DFT results

[MACE-MPA-0+D3(BJ) (machine-learned potential)] SnTiSrBaO₆ (No. 82) (remark: doubtful: the cell and its end members may not have kept one structure): energy of mixing from Sr2TiSnO6 and Ba2TiSnO6 in the I4/m structure = 10.39 meV/atom